First-principles data

Formula & Symmetry & System & Method & Remark & Result \\
\hline
Sc$_{4}$Sb$_{3}$S & Cmmm & - & DFT-r2SCAN & - & density of states within about 0.4 eV of the Fermi level 0.343 states/eV per atom; shear modulus (Hill average) 46.88 GPa; Young's modulus (Hill average) 116.5 GPa; Poisson's ratio (Hill average) 0.242; longitudinal speed of sound in a polycrystal 5.199 km/s; transverse speed of sound in a polycrystal 3.034 km/s \\
Fe2Ga3 & P-3m1 & (0001) surface, 19.5 Å film & HSEsol & - & calculated band gap 0.0 eV \\
La$_{2}$In intermetallic & Pnma & (001)-oriented surface, thickness t = 4.9 Å & DFT-PBEsol & - & density of states within about 0.2 eV of the Fermi level 1.577 states/eV per atom \\
nickel trialuminide & Pnma & iron replacing aluminum (3-fold site), substitution level 1/24 & DFT-r2SCAN & - & lattice constant a 6.607 Å; lattice constant b 7.279 Å; lattice constant c 4.732 Å; mean distance from the doped site to its 3 nearest neighbours 2.505 Å; change in volume per atom -0.659 % \\
ZrNb$_{2}$CN$_{2}$ & P$\bar{3}$m1 & lead replacing zirconium, substitution level 1/4 & DFT-r2SCAN & - & density of states within about 0.4 eV of the Fermi level 0.336 states/eV per atom \\
CsClF$_{6}$ & R$\bar{3}$m & (11$\bar{2}$0)-oriented surface, thickness t = 11.4 Å & DFT-PBEsol & - & ionization potential 7.9 eV \\
Sc$_{4}$RuZn intermetallic & P4/mmm & neutral ruthenium-on-scandium antisite defect (4-fold site), 24-atom supercell & DFT-HSE06 & - & calculated gap between filled and empty levels 0.000 eV; largest spin moment on one atom 0.955 μB \\
Fe$_{6}$Co$_{3}$Pt$_{4}$Ni$_{3}$ intermetallic & Cmmm & silver replacing cobalt (next to 8 Fe and 4 Pt), substitution level 1/6 & DFT-r2SCAN & - & substitution energy 0.8 eV \\
YScGa intermetallic & P4/nmm & - & DFT-PBEsol & - & lowest optical phonon at the zone centre (negative if imaginary) 32.05 cm⁻¹ \\
CoCuAl3 & R3m & neutral Co vacancy, 35-atom cell & HSE03 & - & density of states within about 0.4 eV of the Fermi level 0.334 states/eV per atom; spin polarisation near the Fermi level -15.23 %; net spin moment of the cell 10.96 μB; largest spin moment on one atom 1.831 μB \\
ordered HfSn$_{0.5}$Ge$_{0.5}$O$_{4}$ & Cmm2 & lead replacing tin, substitution level 1/4 & DFT-PBEsol & - & substitution energy 2.7 eV \\
barium rhodium oxide Ba$_{4}$RhO$_{6}$ & I4/mmm & strontium replacing barium (6-fold site), substitution level 1/12 & DFT-r2SCAN & - & density of states within about 0.4 eV of the Fermi level 0.348 states/eV per atom \\
Sc$_{6}$TeO$_{12}$ & R$\bar{3}$ & lead replacing scandium, substitution level 1/12 & DFT-HSE06 & - & calculated widest gap near the Fermi level 2.140 eV; calculated gap between filled and empty levels 0.959 eV; net spin moment of the cell 1 μB; largest spin moment on one atom 0.218 μB \\
AgCu2SbTe4 & I-42m & I substituting for Te, 1 in 20 & DFT-PBEsol & - & substitution energy -0.3 eV \\
MgZnTe2 & I-42d & - & PBEsol+D3(BJ) & - & calculated smallest direct gap 1.633 eV \\
LaRhSb2 & P4/nmm & (101) surface, 12.0 Å film & r2SCAN+D3(BJ) & - & surface energy 0.9 J/m2 \\
Cr$_{16}$CoNi intermetallic & C2/m & - & BEEF-vdW & - & density of states within about 0.4 eV of the Fermi level 1.131 states/eV per atom; spin polarisation near the Fermi level 2.04 %; largest spin moment on one atom 1.322 μB \\
yttrium cobalt copper sulfide Y$_{8}$Co$_{3}$CuS$_{4}$ & Cm & - & DFT-PBEsol & - & formation energy -1.2 eV/atom \\
Cd4ZnTe5 & Cm & neutral Cd vacancy (site 1 of 4), 30-atom cell, from the pure elements & AM05 & doubtful: it includes the strain energy of another functional's geometry & formation energy 2.5 eV \\
TiVWMn intermetallic & F$\bar{4}$3m & (110)-oriented surface, thickness t = 4.2 Å & DFT-r2SCAN & - & surface energy 2.7 J/m2 \\
CaO2 & - & (001) film, about 14 Å thick & DFT-PBEsol & - & lattice constant a 3.981 Å; lattice constant b 4.145 Å; mean distance to the nearest neighbour 1.772 Å; height between the outermost atoms 11.38 Å \\
Hf2GaSi2 & C2/m & - & BEEF-vdW & - & density of states within about 0.4 eV of the Fermi level 0.413 states/eV per atom \\
ordered AlP$_{0.25}$As$_{0.75}$ & Pm & neutral vacancy on the phosphorus sublattice, 32-atom supercell & TASK & - & net spin moment of the cell 0.988 μB; largest spin moment on one atom 0.117 μB \\
Ru$_{3}$Rh intermetallic & P6$_{3}$/mmc & copper replacing ruthenium, substitution level 1/18 & DFT-r2SCAN & - & density of states within about 0.4 eV of the Fermi level 0.908 states/eV per atom \\
WMoSe4 & R3m & neutral Mo-on-Se antisite (site 4 of 4), 24-atom cell & PBEsol+DMFT & - & largest lasting moment of a d shell in the paramagnet 1.875 μB; largest instantaneous moment of a d shell 2.471 μB \\
yttrium copper cobalt germanide Y$_{2}$CuCo$_{3}$Ge$_{4}$ & P$\bar{4}$m2 & neutral copper-on-cobalt antisite defect (4-fold site), supercell size: 30 atoms, reference: pure elements & DFT-PBEsol & - & formation energy -0.2 eV \\
vanadium hafnium niobium carbide VHfNbC$_{3}$ & P3m1 & - & MACE-MPA-0 (machine-learned potential) & - & bulk modulus 289 GPa \\
ordered Hf$_{0.5}$Zr$_{0.5}$TaSe$_{4}$ & - & neutral vacancy on the selenium sublattice (next to 2 Hf and 1 Ta) in a sheet, supercell size: 36 atoms, reference: pure elements & DFT-r2SCAN & - & formation energy 2.7 eV \\
hexagonal close-packed nickel & - & (10$\bar{1}$1)-oriented surface, thickness t = 5.6 Å & DFT-PBEsol & - & density of states within about 0.2 eV of the Fermi level 1.950 states/eV per atom; spin polarisation near the Fermi level -82.87 %; largest spin moment on one atom 0.706 μB \\
half-Heusler TiPtGe & F$\bar{4}$3m & lutetium replacing platinum, doped with 25% lutetium & DFT-r2SCAN & doubtful: the cell's symmetry or starting geometry may have kept it from a lower structure & mean distance from the doped site to its 8 nearest neighbours 3.128 Å; change in volume per atom 17.04 % \\
YWN3 & Ama2 & (100) surface, 3.7 Å film & DFT-r2SCAN & - & calculated smallest direct gap 1.692 eV \\
scandium silver vanadium oxide ScAgV$_{2}$O$_{7}$ & C2 & tungsten replacing vanadium, substitution level 1/6 & DFT-HSE06 & - & substitution energy 1.9 eV \\